Computed values

ωB97M-V with measured sublimation enthalpies and rev-vdW-DF2's formation energy of the solid gives the reaction 3/2 Ti(N(CH3)2)2Cl2(g) + 5 Al(C2H5)3(g) → TiAl(s) + 3 Al(N(CH3)2)(C2H5)2(g) + Al(C2H5)2Cl(g) + 1/2 TiCl4(g) + 7/2 C2H4(g) + 7/2 C2H6(g) (remark: this method missed its lab check) an enthalpy of reaction at 298 K of -0.24 eV.
DFT (r2SCAN) gives the H(i)-Hf(Y) complex in C-type yttrium(III) oxide (most stable configuration of each charge state) (remark: not checked against measurements) a relaxation volume of the defect with charge 0 of -5.2 Å³, a lower bound over defect orientations of the formation energy change per unit tensile biaxial strain in the (001) plane, defect charge 0 of 39 meV/%, a maximum dE_f/dε over defect orientations for biaxial tensile strain in the (001) plane, charge state 0 of 55 meV/%, a strain derivative of the defect formation energy for uniaxial stress along [110] (tensile strain positive), charge state 0, minimum over defect orientations of -1 meV/% and a dE_f/dε for uniaxial stress ∥ [110] (ε > 0 in tension, q = 0, max. over orientations) of 41 meV/%.
rev-vdW-DF2 predicts that the band of the antisymmetric deformation of CH3 bonded to Si (6 modes per cell) at the reacting site after the step SiMe3(NMe2) → SiMe3* + NMe2* on clean GaN(10-10) slab (cell area 1.0 nm²) (remark: not checked against measurements; the product may have lower forms) has an infrared intensity per cell for polarization perpendicular to the surface of 6.7 km/mol.
LC-ωPBE-D3(BJ)/SMD//B3LYP-D4 predicts that the aqueous HO2⁻ oxidation of Si-C in Si(OH)2F-CH3, a cluster model for low-k organosilicate glass (3 more waters included explicitly, 1 mol dm⁻³ etchant, oxidation proceeds stepwise) (remark: this method missed its lab check; the change with temperature is unreliable) has a decadic logarithm of the Eyring–Polanyi rate per bond in s⁻¹ at 80 °C with etchant at 1 mol dm⁻³ of -10.7.
LAK on r2SCAN geometries gives an O atom (bonded to 4 Zn; 3.59 Å from the defect) at an O vacancy (charge +2; the missing O was bonded to 2 In and 2 Zn; nearest metals In at 2.4 Å, In at 2.5 Å, Zn at 2.5 Å, Zn at 2.9 Å and Zn at 2.9 Å) in amorphous In-Zn oxide (In:Zn = 1:3) (remark: such values missed their lab check; a learned potential made the glass) a C_Q (e²qQ/h) of ¹⁷O of 1.56 MHz.
ωB97M-V//ωB97X-D3(BJ) gives the gas-phase protolysis MoI4 + HN(CH3)2 → Mo(N(CH3)2)I3 + HI (remark: this method missed its lab check on activation energies) a 298 K activation enthalpy for the triplet channel measured from the separated-reactant asymptote of 30.2 kJ/mol.
r2SCAN+rVV10 gives a freestanding (100)-oriented tetragonal HfO2 (P42/nmc) thin film with a thickness of 8 cation layers (both surfaces with 1 × (2 F in place of one O) per 37 Å² cell each, indexed to a 3.6 Å × 3.6 Å × 5.2 Å cell) (remark: not checked against measurements; it may have no barrier to the lower form; only metastable) an average Bader charge on the cations of cation plane 1, counting inwards from the surface (mean of the two sides) of 2.65 e, an average Bader charge on the cations of cation plane 2, counting inwards from the surface (mean of the two sides) of 2.68 e, an average Bader charge on the cations of cation plane 3, counting inwards from the surface (mean of the two sides) of 2.67 e and an average Bader charge on the cations of cation plane 4, counting inwards from the surface (mean of the two sides) of 2.67 e.
HSE06 on r2SCAN geometries predicts that a Ga atom (bonded to 5 O; 3.48 Å from the defect) at interstitial H (charge -1; as H on metal; nearest metals Ga at 1.5 Å, Zn at 2.8 Å, Zn at 2.9 Å, Ga at 3.1 Å and Ga at 3.2 Å) in amorphous Ga-Zn oxide (Ga:Zn = 1:1) (remark: such values missed their lab check; a learned potential made the glass; usually not the lowest form at this charge) has a ⁷¹Ga quadrupole coupling constant (C_Q) of -4.2 MHz.
r2SCAN+rVV10 on r2SCAN geometries gives cleavage on the (100) plane of boron monophosphide (BP) (space group #216) (cleaved between atomic layers 1.13 Å apart, one surface P-terminated and the other B-terminated) (remark: not checked against measurements; may depend on the slab's thickness) a relaxed work of separation W_sep in the 1×1 surface cell (both surfaces combined) of 7.79 J/m² and a rigid W_sep (both faces together, unrelaxed) of 8.20 J/m².
LAK on r2SCAN geometries predicts that an In atom (bonded to 5 O at 2.08 to 2.33 Å) in amorphous In-Ga-Zn-O (In:Ga:Zn = 5:1:6) (quenched structure 5, no defects) (remark: such values missed their lab check, which had only other elements; a learned potential made the glass) has a ¹¹⁵In quadrupolar coupling constant C_Q of 303 MHz.
DFT (r2SCAN) gives an O atom (bonded to 4 In; 2.75 Å from the defect) at interstitial H (charge -1; as a hydroxyl; nearest metals In at 2.3 Å, In at 2.6 Å, In at 2.7 Å, In at 2.9 Å and In at 3.0 Å) in amorphous-phase In2O3 (remark: such values missed their lab check; a learned potential made the glass; metals trap two of the electrons, and in HSE06 such forms are almost never as stable as charge +1; includes a lasting rearrangement of the glass) a C_Q (e²qQ/h) of ¹⁷O of -2.04 MHz and a quadrupole asymmetry parameter η of 0.57.
DFT (LDA) predicts that polar orthorhombic (Pca21) HfO2 with Al on 6.25% of the cation sites and H on 3.12% of the anion sites (stress-free, one quasi-random Hf30Al2O62H2 cell, uniform polarization reversal with oxygen crossing the cation planes, through Pbcm) (remark: the same calculation in r2SCAN+rVV10 missed its lab check; real films switch at far lower fields) has a forward intrinsic coercive field (maximum-slope estimate from the switching path) of 17.9 MV/cm and an Ec,int from the path's maximum slope, backward direction of 14.8 MV/cm.
PBEsol at r2SCAN's lattice predicts that N on O's site next to Si on Hf's site in HfSiO4 (space group I41/amd) (charge 0, Cs symmetry) (remark: may depend on the cell's size and k-points) has an interatomic distance d_Si–O from the defect Si, averaged over 3 adjacent O atoms of 1.838 Å and a d_min(N–Si) at the defect of 1.768 Å.
transition-state theory on r2SCAN+rVV10 predicts that the reaction OH* → O* + H* (ligand's decomposition on a metal; following H2O → OH* + H) on pristine Pt(111) surface (1.07 nm² surface cell) (remark: not checked against measurements; its electronic state is in doubt) has a log k (base 10, s⁻¹), 100 °C of 0.5, a log k (base 10, s⁻¹), 200 °C of 3.1, a log k (base 10, s⁻¹), 300 °C of 4.9 and a log k (base 10, s⁻¹), 400 °C of 6.1.
r2SCAN+rVV10 predicts that gallium-doped Hf0.75Zr0.25O2 in the polar Pca2_1 phase, Ga on 12.5% of cation sites with compensating V_O on 3.12% of O sites (zero external stress, one Hf21Zr7Ga4O62 SQS supercell, one domain, index 1 for the long axis and 3 for the polar axis, pointing along P relative to fluorite) (remark: not checked against measurements) has an elastic stiffness C11 of 319 GPa, an elastic stiffness C22 of 370 GPa, an elastic stiffness C33 of 374 GPa, an elastic stiffness C23 of 127 GPa, an elastic stiffness C13 of 94 GPa and an elastic stiffness C12 of 123 GPa.
PBEsol on r2SCAN geometries gives the point defect Ge(Si) in dinickel silicide (Ni2Si) (space group #62) (chemical potentials bounded by the elemental phases or spontaneous vacancy formation, competing compounds not considered) (remark: not checked against measurements) a dissolution energy of Ge from bulk Ge (Ni-rich) of -1.03 eV and a dissolution energy of Ge from bulk Ge (Si-rich) of 0.84 eV.
PBEsol on rescaled r2SCAN geometries predicts that the C-N pair (interstitial C and interstitial N) in metallic rhodium (Rh) (space group #225) (108-site cell, pair separation 4.67 Å, no common host neighbours, C with 6 and N with 6 Rh neighbours) (remark: not checked against measurements) has a pair binding energy (positive when binding is favorable) of -0.027 eV.
rev-vdW-DF2 predicts that the reaction Ru(PhEt)(chd)* → Ru(cyclo[CH2CHCHCHCHCH])(PhEt)* + H* on Ru(10-15) precovered with 5.9 NH per nm² (1.69 nm² cell, PhEt: ethylbenzene, chd: 1,3-cyclohexadiene) (remark: the barrier may be far too high, as the path may not begin at the reactant's lowest pose; the layer rearranges into a higher form than its reference, and a lower one may exist; the search may have missed a lower arrangement of the layer; the barrier may be too low, as DFT didn't follow the whole path) has a C-H bond length in the transition state (breaking bond) of 1.52 Å, an imaginary frequency of the transition state (magnitude, rigid slab) of 724 1/cm, a net adsorbate charge at the transition state from Bader analysis of -0.74 e and a ZPE correction to the forward barrier of -0.09 eV.
HSE06 on r2SCAN geometries gives Fe on Al's site at the As core of the 30° Shockley partial in aluminium arsenide (AlAs) (space group #216) (Burgers vector 1/6⟨112⟩, line along ⟨110⟩, glide plane (111), core structure: glide set, with its core atoms paired along the line, one defect per 16.1 Å of line) (remark: the same calculation in r2SCAN missed its lab check in Si; includes the potential of a charged line, which depends on the cell) a defect–dislocation interaction energy, attraction counted as positive, Fermi energy 0.68 eV above the valence band edge of 0.44 eV and a defect–dislocation interaction energy, attraction counted as positive, Fermi energy 1.34 eV above the valence band edge of 0.58 eV.
HSE06 + one-dimensional multiphonon theory gives the H(i)-N(O) complex in wurtzite zinc(II) oxide (total magnetic moment 1 μB for q = +1 and 0 μB for q = 0, metastable configuration at q = 0) (remark: the carrier changes its orbital on the way; one vibration describes it poorly; other routes probably dominate; such values missed their lab check badly, and real capture can be far faster) an electron capture cross section by direct multiphonon emission at 300 K for the defect in charge state +1 of 5e-23 cm², an electron capture cross section by direct multiphonon emission at 150 K for the defect in charge state +1 of 1.9e-23 cm², an electron capture cross section by direct multiphonon emission at 450 K for the defect in charge state +1 of 2.1e-22 cm², a Cn (300 K, direct multiphonon capture, defect charge q = +1 before capture) of 1.2e-15 cm³/s and an apparent activation energy for thermally activated electron capture, from σn(T) near 300 K, capture at charge +1 of 0.07 eV.
r2SCAN with semicore states gives a Zn atom (bonded to 5 O at 2.01 to 2.18 Å) in amorphous Ga-Zn oxide (Ga:Zn = 1:5) (defect-free, quenched sample 4) (remark: such values missed their lab check; a learned potential made the glass) a QCC C_Q for Zn-67 of 15.0 MHz.
RPBE//rev-vdW-DF2 gives HCOOH* → HCO* + OH* on CO/Mo(321) (CO precoverage = 9.0 nm⁻²) (surface cell area 1.11 nm²) (remark: the surface itself rearranges; the layer has a lower arrangement that the search missed; the barrier may be too high, as the path starts above the reactants' lowest state; the layer rearranges into a higher form than its reference, and a lower one may exist; the search may have missed a lower arrangement of the layer) an Ea from the adsorbed reactant of 0.28 eV.
DFT (r2SCAN) gives an O atom (bonded to 1 In, 1 Ga and 1 Zn; 3.73 Å from the defect) at an O vacancy holding one H (charge +1; as H on metal; the missing O was bonded to 1 Ga and 3 Zn; nearest metals Zn at 2.0 Å, Zn at 2.2 Å, Ga at 2.3 Å, Zn at 2.7 Å and Zn at 3.3 Å) in amorphous In-Ga-Zn oxide (In:Ga:Zn = 2:1:2) (remark: such values missed their lab check; a learned potential made the glass) a C_Q (e²qQ/h) of ¹⁷O of 5.49 MHz and a quadrupole asymmetry parameter η of 0.50.
binary-encounter-Bethe (BEB) theory on G0W0 levels//ωB97X-D3(BJ) gives gaseous AlCl2(OSiH3) (name: dichloro(siloxo)aluminium) (remark: not checked against measurements) an electron-impact ionisation rate coefficient for Maxwellian electrons at kT = 2 eV of 2e-16 m³/s, an electron-impact ionisation rate coefficient for Maxwellian electrons at kT = 3 eV of 2.2e-15 m³/s, an electron-impact ionisation rate coefficient for Maxwellian electrons at kT = 5 eV of 1.7e-14 m³/s and an electron-impact ionisation rate coefficient for Maxwellian electrons at kT = 10 eV of 9.9e-14 m³/s.
r2SCAN-D4/SMD//B3LYP-D4 gives the aqueous cleavage of the Si-N bond of Si(OPO(OH)2)(OH)2-NHSiH3 (a cluster model of nitride in phosphoric acid) by water (helped by NH3) (associative pathway, 3 additional explicit waters, etchant concentration 1 mol/L) (remark: this method missed its lab check; the change with temperature is unreliable; ωB97M-V's Si-N barriers are far below those from measured etch rates) a decadic logarithm of the Eyring–Polanyi rate per bond in s⁻¹ at 80 °C with etchant at 1 mol dm⁻³ of 4.8.
DFT (r2SCAN) predicts that an O atom (bonded to 1 Ga and 3 Zn; 2.88 Å from the defect) at interstitial H (charge -1; as H on metal; nearest metals Zn at 1.6 Å, Zn at 1.7 Å, Ga at 2.5 Å, Zn at 2.9 Å and Zn at 2.9 Å) in Ga-Zn-O in the amorphous phase (Ga:Zn at. ratio 1:2) (remark: such values missed their lab check; a learned potential made the glass; usually not the lowest form at this charge; includes a lasting rearrangement of the glass) has a C_Q (e²qQ/h) of ¹⁷O of -2.75 MHz and a quadrupole asymmetry parameter η of 0.77.
DD-RSH-CAM predicts that Mo on In's site in InAlP2 (space group P-4m2) has a maximum stable charge state of 1 e and a lowest stable charge state q of -1 e.
r2SCAN-D4//ωB97X-D3(BJ) predicts that gaseous Co(EtCp)F (name: (ethylcyclopentadienyl)fluorocobalt) (remark: not checked against measurements; a ground state's spin is unsure) has a first adiabatic ionization energy of 7.79 eV.
HSE06 on r2SCAN geometries gives an In atom (bonded to 5 O; 3.97 Å from the defect) at interstitial H (charge -1; as H on metal; nearest metals In at 1.9 Å, In at 2.2 Å, Ga at 2.9 Å, Zn at 2.9 Å and In at 3.1 Å) in amorphous In-Ga-Zn-O (In:Ga:Zn = 10:1:1) (remark: such values missed their lab check, which had only other elements; a learned potential made the glass; usually not the lowest form at this charge) a ¹¹⁵In quadrupolar coupling constant C_Q of -214 MHz.
DFT (r2SCAN) gives an O atom (bonded to 1 In and 2 Ga; 3.92 Å from the defect) at an O vacancy with one H 2.9 Å away (charge -1; as H on metal; the missing O was bonded to 2 In and 2 Ga; the metals nearest to the vacant site are Zn at 0.9 Å, In at 2.2 Å, In at 2.4 Å, Ga at 2.6 Å and Zn at 3.4 Å) in amorphous In-Ga-Zn-O (In:Ga:Zn = 2:3:1) (remark: such values missed their lab check; a learned potential made the glass; metals trap two of the electrons, and in HSE06 such forms are almost never as stable as charge +1) a C_Q (e²qQ/h) of ¹⁷O of 4.54 MHz and a quadrupole asymmetry parameter η of 0.27.
rev-vdW-DF2 on r2SCAN+rVV10 geometries gives one Ne atom on free-standing monolayer h-BN with a triangular 16-atom hole (ten B and six N) whose 12 rim atoms are replaced by O (relaxed defect asymmetric between its two sides, one designated the upper) (remark: r2SCAN+rVV10 missed its lab check on the few such cases measured) a signed depth of the upper-side physisorption well (negative if bound) of -0.034 eV.
DFT (r2SCAN) predicts that an O atom (bonded to 2 Ga and 1 Zn; 2.34 Å from the defect) at interstitial H (charge -1; as a hydroxyl; nearest metals Ga at 2.4 Å, Ga at 2.6 Å, Ga at 2.9 Å, Zn at 3.0 Å and Ga at 3.1 Å) in Ga-Zn-O in the amorphous phase (Ga:Zn at. ratio 2:1) (remark: such values missed their lab check; a learned potential made the glass; metals trap two of the electrons) has a C_Q (e²qQ/h) of ¹⁷O of 4.94 MHz and a quadrupole asymmetry parameter η of 0.33.